ZrAu4Zn3 (space group R-3m) by r2SCAN (remark: metallic, and in good metals electrons carry most of the heat) => B/G ratio 4.38, longitudinal wave speed c_L 3.59 km/s, transverse elastic wave velocity v_t 1.50 km/s, Debye sound velocity v_D 1.70 km/s, Debye temp. 197 K, κ_ph,min 0.56 W/m-K
TaPtTe5 (space group Cmcm) by r²SCAN+rVV10 (remark: metallic, and in good metals electrons carry most of the heat) => B/G ratio 1.98, longitudinal wave speed c_L 2.70 km/s, transverse elastic wave velocity v_t 1.48 km/s, Debye sound velocity v_D 1.65 km/s, Debye temp. 162 K, κ_ph,min 0.34 W/m-K
Y2MnTe4 (space group Fd-3m) by r²SCAN+rVV10 => B/G ratio 3.10, longitudinal wave speed c_L 3.58 km/s, transverse elastic wave velocity v_t 1.70 km/s, Debye sound velocity v_D 1.91 km/s, Debye temp. 176 K, κ_ph,min 0.37 W/m-K
Ti6AuGa (space group Pm-3) by r2SCAN (remark: metallic, and in good metals electrons carry most of the heat) => B/G ratio 1.76, longitudinal wave speed c_L 5.72 km/s, transverse elastic wave velocity v_t 3.25 km/s, Debye sound velocity v_D 3.61 km/s, Debye temp. 424 K, κ_ph,min 1.1 W/m-K
CuCoCr4S8 (space group F-43m) by r2SCAN (remark: metallic, and in good metals electrons carry most of the heat) => B/G ratio 2.32, longitudinal wave speed c_L 6.02 km/s, transverse elastic wave velocity v_t 3.15 km/s, Debye sound velocity v_D 3.52 km/s, Debye temp. 407 K, κ_ph,min 1.0 W/m-K
Nb2PtZn3 (space group P6_3/mmc) by r2SCAN (remark: metallic, and in good metals electrons carry most of the heat) => B/G ratio 2.04, longitudinal wave speed c_L 5.34 km/s, transverse elastic wave velocity v_t 2.91 km/s, Debye sound velocity v_D 3.24 km/s, Debye temp. 391 K, κ_ph,min 1.0 W/m-K
C13H13NO2S (space group P2_1) by r²SCAN+rVV10 => B/G ratio 2.87, longitudinal wave speed c_L 3.55 km/s, transverse elastic wave velocity v_t 1.73 km/s, Debye sound velocity v_D 1.94 km/s, Debye temp. 274 K, κ_ph,min 0.87 W/m-K
ZnAlCrO4 (space group Imma) by r²SCAN+U => B/G ratio 2.13, longitudinal wave speed c_L 8.15 km/s, transverse elastic wave velocity v_t 4.38 km/s, Debye sound velocity v_D 4.89 km/s, Debye temp. 679 K, κ_ph,min 2.0 W/m-K
Sc2TaPd9 (space group P4/mmm) by r2SCAN (remark: metallic, and in good metals electrons carry most of the heat) => B/G ratio 2.07, longitudinal wave speed c_L 5.17 km/s, transverse elastic wave velocity v_t 2.81 km/s, Debye sound velocity v_D 3.13 km/s, Debye temp. 374 K, κ_ph,min 0.97 W/m-K
praseodymium oxytelluride (space group I4/mmm) by r2SCAN => B/G ratio 2.04, longitudinal wave speed c_L 4.34 km/s, transverse elastic wave velocity v_t 2.36 km/s, Debye sound velocity v_D 2.63 km/s, Debye temp. 280 K, κ_ph,min 0.64 W/m-K
Mg7NiO8 (space group P4/mmm) by r²SCAN+U => B/G ratio 1.30, longitudinal wave speed c_L 9.32 km/s, transverse elastic wave velocity v_t 5.75 km/s, Debye sound velocity v_D 6.34 km/s, Debye temp. 898 K, κ_ph,min 2.6 W/m-K
LaIr2GaSn (space group P4/nmm) by r2SCAN (remark: metallic, and in good metals electrons carry most of the heat) => B/G ratio 4.70, longitudinal wave speed c_L 3.94 km/s, transverse elastic wave velocity v_t 1.60 km/s, Debye sound velocity v_D 1.81 km/s, Debye temp. 197 K, κ_ph,min 0.53 W/m-K
Sb2AsSe2 (space group C2/m) by r²SCAN+rVV10 => B/G ratio 1.66, longitudinal wave speed c_L 3.13 km/s, transverse elastic wave velocity v_t 1.81 km/s, Debye sound velocity v_D 2.01 km/s, Debye temp. 200 K, κ_ph,min 0.42 W/m-K
RhIrGa2 (space group Fm-3m) by r2SCAN (remark: metallic, and in good metals electrons carry most of the heat) => B/G ratio 3.55, longitudinal wave speed c_L 4.88 km/s, transverse elastic wave velocity v_t 2.21 km/s, Debye sound velocity v_D 2.49 km/s, Debye temp. 310 K, κ_ph,min 0.90 W/m-K
Mg3ZnGa2 (space group Cmmm) by r2SCAN (remark: metallic, and in good metals electrons carry most of the heat) => B/G ratio 2.03, longitudinal wave speed c_L 4.67 km/s, transverse elastic wave velocity v_t 2.55 km/s, Debye sound velocity v_D 2.84 km/s, Debye temp. 322 K, κ_ph,min 0.79 W/m-K
Cs2NaCoF6 (space group C2/m) by r²SCAN+U => B/G ratio 2.36, longitudinal wave speed c_L 3.68 km/s, transverse elastic wave velocity v_t 1.91 km/s, Debye sound velocity v_D 2.14 km/s, Debye temp. 248 K, κ_ph,min 0.63 W/m-K
Mn4OF6 (space group P4_2/nmc) by r²SCAN+U => B/G ratio 2.73, longitudinal wave speed c_L 6.11 km/s, transverse elastic wave velocity v_t 3.03 km/s, Debye sound velocity v_D 3.40 km/s, Debye temp. 442 K, κ_ph,min 1.3 W/m-K
Zr2TiSe6 (space group C2/m) by r²SCAN+rVV10 => B/G ratio 1.46, longitudinal wave speed c_L 3.56 km/s, transverse elastic wave velocity v_t 2.13 km/s, Debye sound velocity v_D 2.36 km/s, Debye temp. 242 K, κ_ph,min 0.52 W/m-K
YMnTeO6 (space group C2/c) by r²SCAN+U => B/G ratio 2.15, longitudinal wave speed c_L 6.70 km/s, transverse elastic wave velocity v_t 3.59 km/s, Debye sound velocity v_D 4.01 km/s, Debye temp. 515 K, κ_ph,min 1.4 W/m-K
Nb5SnB2 (space group I4/mcm) by r2SCAN (remark: metallic, and in good metals electrons carry most of the heat) => B/G ratio 1.66, longitudinal wave speed c_L 6.62 km/s, transverse elastic wave velocity v_t 3.82 km/s, Debye sound velocity v_D 4.24 km/s, Debye temp. 508 K, κ_ph,min 1.3 W/m-K
1T-germanium(II) iodide by r²SCAN+rVV10 => B/G ratio 1.72, longitudinal wave speed c_L 2.52 km/s, transverse elastic wave velocity v_t 1.44 km/s, Debye sound velocity v_D 1.60 km/s, Debye temp. 145 K, κ_ph,min 0.28 W/m-K
GdCr3(BO3)4 (space group R32) by r²SCAN+U => B/G ratio 2.60, longitudinal wave speed c_L 7.90 km/s, transverse elastic wave velocity v_t 3.98 km/s, Debye sound velocity v_D 4.46 km/s, Debye temp. 622 K, κ_ph,min 1.9 W/m-K
trirutile Cr2MoO6 by r²SCAN+U => B/G ratio 2.07, longitudinal wave speed c_L 8.39 km/s, transverse elastic wave velocity v_t 4.55 km/s, Debye sound velocity v_D 5.07 km/s, Debye temp. 693 K, κ_ph,min 2.1 W/m-K
InGa3O6 (space group Cm) by r2SCAN => B/G ratio 1.79, longitudinal wave speed c_L 5.39 km/s, transverse elastic wave velocity v_t 3.05 km/s, Debye sound velocity v_D 3.40 km/s, Debye temp. 446 K, κ_ph,min 1.2 W/m-K
LaHfGe3 (space group P6_3/mmc) by r2SCAN (remark: metallic, and in good metals electrons carry most of the heat) => B/G ratio 1.55, longitudinal wave speed c_L 4.70 km/s, transverse elastic wave velocity v_t 2.77 km/s, Debye sound velocity v_D 3.07 km/s, Debye temp. 326 K, κ_ph,min 0.73 W/m-K
Pu2C3-type gadolinium sesquicarbide by r2SCAN (remark: metallic, and in good metals electrons carry most of the heat) => B/G ratio 1.64, longitudinal wave speed c_L 5.14 km/s, transverse elastic wave velocity v_t 2.98 km/s, Debye sound velocity v_D 3.30 km/s, Debye temp. 403 K, κ_ph,min 1.0 W/m-K
PrIrP (space group I4_1md) by r2SCAN (remark: metallic, and in good metals electrons carry most of the heat) => B/G ratio 2.98, longitudinal wave speed c_L 4.58 km/s, transverse elastic wave velocity v_t 2.21 km/s, Debye sound velocity v_D 2.48 km/s, Debye temp. 271 K, κ_ph,min 0.67 W/m-K
Sc6C2AsSe3 (space group C2/m) by r2SCAN (remark: metallic, and in good metals electrons carry most of the heat) => B/G ratio 1.42, longitudinal wave speed c_L 6.58 km/s, transverse elastic wave velocity v_t 3.97 km/s, Debye sound velocity v_D 4.39 km/s, Debye temp. 500 K, κ_ph,min 1.2 W/m-K
K2PtTe2 (space group Immm) by r²SCAN+rVV10 => B/G ratio 2.24, longitudinal wave speed c_L 2.86 km/s, transverse elastic wave velocity v_t 1.52 km/s, Debye sound velocity v_D 1.69 km/s, Debye temp. 159 K, κ_ph,min 0.33 W/m-K
W2Co5Ir (space group Amm2) by r2SCAN (remark: metallic, and in good metals electrons carry most of the heat) => B/G ratio 1.84, longitudinal wave speed c_L 5.48 km/s, transverse elastic wave velocity v_t 3.08 km/s, Debye sound velocity v_D 3.42 km/s, Debye temp. 444 K, κ_ph,min 1.2 W/m-K
MgNiF6 (space group R-3) by r²SCAN+U => B/G ratio 1.14, longitudinal wave speed c_L 5.14 km/s, transverse elastic wave velocity v_t 3.27 km/s, Debye sound velocity v_D 3.59 km/s, Debye temp. 481 K, κ_ph,min 1.3 W/m-K
C16H32N2O9 (space group C2) by r²SCAN+rVV10 => B/G ratio 1.92, longitudinal wave speed c_L 4.96 km/s, transverse elastic wave velocity v_t 2.75 km/s, Debye sound velocity v_D 3.06 km/s, Debye temp. 476 K, κ_ph,min 1.6 W/m-K